Simulation summary

Calculations on magnesium nitride chloride (R-3m, no. 166) with GGA-PBE yield a magnetic moment of 0.00 Bohr magnetons per atom.
Calculations on KNa<sub>2</sub>B<sub>3</sub>O<sub>6</sub> (P2<sub>1</sub>/c, no. 14) with r2SCAN meta-GGA yield a magnetic moment of 0.00 Bohr magnetons per atom.
Calculations on Ti<sub>3</sub>Fe<sub>4</sub>Os<sub>2</sub>Si<sub>3</sub> (I4/mmm, no. 139) with r2SCAN meta-GGA yield a magnetic moment of 0.00 Bohr magnetons per atom.
With r2SCAN meta-GGA, we obtain for K<sub>5</sub>Na (P6<sub>3</sub>/mmc, no. 194) a magnetic moment of 0.00 Bohr magnetons per atom.
With r2SCAN meta-GGA, we obtain for LiTh<sub>2</sub>Ru<sub>3</sub> (R-3m, no. 166) a magnetic moment of 0.00 Bohr magnetons per atom.
With r2SCAN meta-GGA, we obtain for Bi<sub>2</sub>CdS<sub>3</sub>Cl<sub>2</sub> (C2/m, no. 12) a magnetic moment of 0.00 Bohr magnetons per atom.
Calculations on Rb3TeF (Pm-3m) with r2SCAN meta-GGA yield a magnetic moment of 0.00 Bohr magnetons per atom.
With r2SCAN meta-GGA, we obtain for SrLaBS4 (P21/m) a magnetic moment of 0.00 Bohr magnetons per atom.
Calculations on La<sub>3</sub>O<sub>4</sub>Br (Cm, no. 8) with r2SCAN meta-GGA yield a magnetic moment of 0.00 Bohr magnetons per atom.
Calculations on NdIr<sub>2</sub>PtB<sub>2</sub> (Cmmm, no. 65) with r²SCAN+rVV10 (remark: 4f moments left out) yield a magnetic moment of 0.00 Bohr magnetons per atom.
Calculations on MgCdSn<sub>2</sub>P<sub>4</sub> (I-4, no. 82) with r2SCAN meta-GGA yield a magnetic moment of 0.00 Bohr magnetons per atom.
Calculations on cuprous telluride (P6/mmm, no. 191) with r2SCAN meta-GGA yield a magnetic moment of 0.00 Bohr magnetons per atom.
With r2SCAN meta-GGA, we obtain for Ba<sub>8</sub>Ti<sub>3</sub>SiS<sub>16</sub> (Pm, no. 6) a magnetic moment of 0.00 Bohr magnetons per atom.
Calculations on NbW<sub>2</sub>B<sub>4</sub> (Immm, no. 71) with r2SCAN meta-GGA yield a magnetic moment of 0.00 Bohr magnetons per atom.
Calculations on HfZrS (P-3m1, no. 164) with r2SCAN meta-GGA yield a magnetic moment of 0.00 Bohr magnetons per atom.
Calculations on Ti<sub>2</sub>MoC<sub>3</sub> (P6<sub>3</sub>/mmc, no. 194) with r2SCAN meta-GGA yield a magnetic moment of 0.00 Bohr magnetons per atom.